At the PET-OMat-S (machine-learned potential) level, Heusler Ni$_2$MnIn (-2.4% equibiaxial strain in (001), other strain components zero) shows a total energy per atom referenced to zero strain of 14.17 meV per atom and an average in-plane normal stress (+ tensile, − compressive) of -7.265 GPa.
According to HSE06@PBE, rhombohedral NaAgCl$_2$ (space group No. 160) has a theoretical minimum direct band gap of 3.540 eV.
According to GGA-PBEsol, SnS (space group Fm-3m) (on the lattice of GeS) has a mean NN distance of 2.666 Å and a mean distance d$_{avg}$ of the 6 nearest atoms from the Sn site of 2.666 Å.
According to SevenNet-0 (machine-learned potential), GeCoSi (space group F-43m) has a formation energy of -0.3 eV per atom.